TM run on Mg15Si (P-6m2) finished: DOS within ~0.4 eV of EF = 0.402 states/eV per atom
r²SCAN run on TaPt (Pmma), Zn_Pt center, 1 in every 16 substituted finished: DOS within ~0.4 eV of EF = 0.703 states/eV per atom
HSE run on Ta3W2Mo3P8 (Pm) finished: DOS within ~0.4 eV of EF = 0.331 states/eV per atom
r²SCAN+SOC run on La5Pt2Sn (Fmmm), V_La⁰ center (site 1 of 3), 32-atom supercell finished: DOS within ~0.4 eV of EF = 0.933 states/eV per atom
GGA-PBEsol run on ZrNbMoIr (F-43m), Sn_Nb center, doped with 12.5% tin finished: DOS within ~0.4 eV of EF = 0.379 states/eV per atom
r²SCAN+rVV10 run on Ta3TiV2C6 (P3m1) finished: DOS within ~0.4 eV of EF = 0.391 states/eV per atom
GGA-PBEsol run on δ-AuSn (P63/mmc), Cr_Au center, 1 in every 16 substituted (remark: doubtful) finished: DOS within ~0.4 eV of EF = 0.365 states/eV per atom, M_tot per cell = 4.054 μB
GGA-PBEsol run on CaIr2Zn4 (I4/mmm), neutral Ir vacancy, 28-atom cell finished: DOS within ~0.4 eV of EF = 0.540 states/eV per atom
HSEsol run on Ni2CuAl4 (C2/m), Fe_Ni center (site 2 of 2), doped with 25% iron finished: DOS within ~0.4 eV of EF = 0.211 states/eV per atom
r²SCAN run on Ca2PdIn8 (P4/mmm) finished: DOS within ~0.4 eV of EF = 0.416 states/eV per atom, polycrystalline shear modulus in the Voigt-Reuss-Hill approximation = 24.58 GPa, Young's modulus (Voigt–Reuss–Hill average) = 63.51 GPa, elastic stiffness c11 = 80.29 GPa, elastic stiffness c12 = 32.86 GPa, elastic stiffness c13 = 37.83 GPa
HSE run on ZrPtSe2Te2 (P3m1), V_Te⁰ center (site 4 of 4), 36-atom supercell (remark: doubtful) finished: DOS within ~0.4 eV of EF = 0.235 states/eV per atom
HSE06+D3(BJ) run on TaW3S3Se5 (Pm), V_S⁰ center (site 1 of 3), 24-atom supercell finished: DOS within ~0.4 eV of EF = 0.127 states/eV per atom
GGA-PBEsol run on Ca2CuO3 (Immm), Mg_Ca center, 1 in every 10 substituted finished: DOS within ~0.4 eV of EF = 0.128 states/eV per atom
BEEF-vdW run on Y3Au4Si4 (Immm) finished: DOS within ~0.4 eV of EF = 0.383 states/eV per atom
HSE run on ScHfZr6 (P-6m2), neutral Hf-on-Zr antisite (site 2 of 2), 24-atom cell finished: DOS within ~0.4 eV of EF = 0.582 states/eV per atom
DFT-LDA run on Y2BiO2 (I4/mmm), Ge substituting for Bi, 1 in 5 finished: DOS within ~0.4 eV of EF = 0.168 states/eV per atom
WC run on Cs2NaVI6 (P-3m1) finished: DOS within ~0.4 eV of EF = 0.433 states/eV per atom, spin polarization near the Fermi level = 93.71 %, largest on-site spin moment = 2.076 μB
r²SCAN run on HfTa2MoC4 (I-4m2) finished: DOS within ~0.4 eV of EF = 0.359 states/eV per atom
GGA-PBEsol run on Sc8Bi3AsTe4 (R-3m), V_Bi⁰ center, 32-atom supercell finished: DOS within ~0.4 eV of EF = 0.591 states/eV per atom
HSE12s run on HfNbNiGe2 (C2/m), Pt_Ni center, 1 in every 6 substituted finished: DOS within ~0.4 eV of EF = 0.372 states/eV per atom
r²SCAN run on MgHfZn11 (P-1), Cd_Zn center (site 5 of 7), 1 in every 22 substituted finished: DOS within ~0.4 eV of EF = 0.221 states/eV per atom
optB88-vdW run on MgRuIrGe (F-43m) finished: DOS within ~0.4 eV of EF = 0.435 states/eV per atom
r²SCAN+rVV10 run on LaMnOTe2 (C2/m), Sb_Te center (3-fold site), 1 in every 12 substituted (remark: not the ground state) finished: DOS within ~0.4 eV of EF = 0.214 states/eV per atom, M_tot per cell = 23.64 μB, largest on-site spin moment = 4.117 μB
GGA-PBEsol run on Pd2Te3 (R-3c) finished: DOS within ~0.4 eV of EF = 0.517 states/eV per atom
GGA-PBEsol run on Ca6FeN5 (P63/mcm), Cu_i⁰ center, 24-atom supercell finished: DOS within ~0.4 eV of EF = 0.285 states/eV per atom, spin polarization near the Fermi level = 19.23 %, M_tot per cell = 5 μB, largest on-site spin moment = 1.668 μB
GGA-PBEsol run on BaFe2C2 (I4/mmm) finished: DOS within ~0.4 eV of EF = 0.726 states/eV per atom
r²SCAN run on Mg2Sc2Cu (I4/mmm), V_Mg⁰ center, 25-atom supercell (remark: doubtful: the average over energy may be far from the value at the Fermi level itself, and can even change the other way) finished: DOS within ~0.4 eV of EF = 0.763 states/eV per atom
HISS run on Co4NiCu (P3m1), Fe_Co center (site 4 of 8), doped with 4.17% iron (remark: doubtful: the cell isn't fully relaxed) finished: DOS within ~0.4 eV of EF = 0.237 states/eV per atom, spin polarization near the Fermi level = -9.86 %, M_tot per cell = 55.05 μB, largest on-site spin moment = 3.425 μB
r²SCAN+D3(BJ)-ATM run on TaW3MoN5 (P3m1), W_Mo⁰ center, 40-atom supercell (remark: doubtful: the cells may differ in a second way, such as a distortion that only some of them made, so their differences needn't come from the stated change) finished: DOS within ~0.4 eV of EF = 0.416 states/eV per atom
r²SCAN+SOC run on Y6RuIn2 (P31m) finished: DOS within ~0.4 eV of EF = 1.119 states/eV per atom
r²SCAN+D3(BJ) run on HfZr3Se6Te2 (P3m1) finished: DOS within ~0.4 eV of EF = 0.164 states/eV per atom
r²SCAN+SOC run on SrPd2GeP (I4mm) finished: DOS within ~0.4 eV of EF = 0.452 states/eV per atom